Computed values

## conversion of adsorbed Mo(acac)2 and adsorbed O to adsorbed Mo(CH₃C(O)CC(CH₃)O)(acac) and adsorbed OH on Mo(110), acac: acetylacetonate
rev-vdW-DF2 results
remark: the barrier may be too low, as DFT didn't follow the whole path
C-H bond length in the transition state (breaking bond): 1.63 Å
H-O bond length in the transition state (forming bond): 1.10 Å
magnitude of the imaginary vibrational wavenumber at the saddle point, slab kept rigid: 387 1/cm
net atomic Bader charges summed over the adsorbate in the transition state: -3.07 e
zero-point vibrational energy correction to the forward reaction barrier: -0.12 eV

## conversion of the ring substituent C(CH₂)(CH₃) to C(CH₂)₂ in adsorbed cyclo[C(C(CH₂)(CH₃))CH(O)CHC(CH₂)CHCH], with release of H* onto Ru(0001)
rev-vdW-DF2 results
C-H bond length in the transition state (breaking bond): 1.45 Å
magnitude of the imaginary vibrational wavenumber at the saddle point, slab kept rigid: 822 1/cm
net atomic Bader charges summed over the adsorbate in the transition state: -1.13 e
zero-point vibrational energy correction to the forward reaction barrier: -0.12 eV

## elementary step Rh(CH₂CHCH₂)* + O* → Rh(CH₂CHCH)* + OH* on Rh(111)
rev-vdW-DF2 results
C-H bond length in the transition state (breaking bond): 1.38 Å
H-O bond length in the transition state (forming bond): 1.26 Å
magnitude of the imaginary vibrational wavenumber at the saddle point, slab kept rigid: 1500 1/cm
net atomic Bader charges summed over the adsorbate in the transition state: -0.57 e
zero-point vibrational energy correction to the forward reaction barrier: -0.18 eV

## H-transfer step from adsorbed CH₂CHC to the Ir(211) surface, CH₂CHC* → CH₂CC* + H*
rev-vdW-DF2 results
C-H bond length in the transition state (breaking bond): 1.50 Å
magnitude of the imaginary vibrational wavenumber at the saddle point, slab kept rigid: 853 1/cm
net atomic Bader charges summed over the adsorbate in the transition state: -0.47 e
zero-point vibrational energy correction to the forward reaction barrier: -0.13 eV